silicon-II (uniaxial strain ε = +1.2% along [110]) was studied in PBEsol, where its mean transverse strain equals -0.342 %.
Within PBEsol, CuAu-I ordered GaInAs2 (uniaxial strain ε = +3% along [110]) is found to have a mean transverse strain of -0.974 %.
PbLa2S4 (space group I-42d) (uniaxial strain ε = -1.5% along [110]) was studied in PBE, where its mean transverse strain equals 0.596 %.
CrWN2 (space group P-3m1) (-2% uniaxial strain along [0001]) was studied in PBEsol (remark: doubtful), where its mean transverse strain equals 0.554 %.
Within PBEsol, GaIn2Sb3 (space group P3m1) (uniaxial strain ε = -1% along [0001]) is found to have a mean transverse strain of 0.257 %.
Cu2NiCo2 (space group P3m1) (uniaxial strain ε = +0.75% along [0001]) was studied in PBEsol, where its mean transverse strain equals -0.167 %.
Within PBE, NbZrO4 (space group P4/mmm) (uniaxial strain ε = +2.4% along [001]) is found to have a mean transverse strain of -0.463 %.
CSi3 (space group P3m1) (uniaxial strain ε = -1.2% along [0001]) was studied in PBEsol, where its mean transverse strain equals 0.568 %.
Within PBE, SnMnSe3 (space group R3) (uniaxial strain ε = +1% along [0001]) is found to have a mean transverse strain of -0.180 %.
Ti2WMoTe8 (space group P-6m2) (+0.8% uniaxial strain along [1-100]) was studied in rev-vdW-DF2, where its mean transverse strain equals -0.186 %.
Within PBEsol, VAlC2 (space group P3m1) (uniaxial strain ε = -1% along [0001]) is found to have a mean transverse strain of 0.213 %.
Within r2SCAN, Lu2YLaO6 (space group Pm) (uniaxial strain ε = -1% along [100]) is found to have a mean transverse strain of 0.251 %.
Mo3WSe2Te6 (space group P3m1) (uniaxial strain ε = +0.75% along [0001]) was studied in rVV10, where its mean transverse strain equals -0.063 %.
Ti3SeS2 (space group P-6m2) (+1% uniaxial strain along [0001]) was studied in PBE, where its mean transverse strain equals -0.287 %.
SbBN2 (space group P-3m1) (uniaxial strain ε = +3% along [0001]) was studied in rev-vdW-DF2, where its mean transverse strain equals -0.025 %.
AlGaSb2 (space group R3m) (uniaxial strain ε = -1.5% along [0001]) was studied in PBEsol, where its mean transverse strain equals 0.328 %.